Simulation summary

compound  space group  case  method  remark  result
Ga4Al4Se7S  P3m1  neutral Se-on-Ga antisite (site 1 of 4), 48-atom cell  r²SCAN+rVV10  -  total spin moment m_s of the cell 1 μ_B; largest local magnetic moment (spin contribution) 0.278 μ_B
H2KN  P2_12_12, orthorhombic  v_H^{0}, 32-atom cell  r²SCAN  -  total spin moment m_s of the cell 1 μ_B
AlTiTaO6  P42nm  neutral Ta-on-Al antisite, 36-atom cell  GGA-PBEsol  doubtful: the cell isn't fully relaxed  total spin moment m_s of the cell 1.897 μ_B; largest local magnetic moment (spin contribution) 0.365 μ_B
wolframite-type O4WZn  -  H_O (3-fold site), 1 in 16  r²SCAN  -  total spin moment m_s of the cell 1 μ_B; largest local magnetic moment (spin contribution) 0.386 μ_B
yttrium manganese sulfide Y3Mn3S8  R-3m, rhombohedral  Fe_Mn (4-fold site), 1 in 6  HSE  not the ground state  total spin moment m_s of the cell 29 μ_B; largest local magnetic moment (spin contribution) 4.480 μ_B
LiNbO3-type GeO3Zn  -  Au_Zn, 1 in 8  GGA-PBEsol  -  total spin moment m_s of the cell 1 μ_B; largest local magnetic moment (spin contribution) 0.470 μ_B
B2Mn6Si  Immm, orthorhombic  Ni_Mn (3-fold site), 1 in 24  HSEsol  doubtful: the cells may be in different spin or electronic states, so their differences needn't come from the stated change  total spin moment m_s of the cell 63.57 μ_B
cubic CaO3Si perovskite  Pm-3m, cubic  Lu_Ca, 1 in 8  GGA-PBEsol  doubtful  total spin moment m_s of the cell 0.332 μ_B; largest local magnetic moment (spin contribution) 0.019 μ_B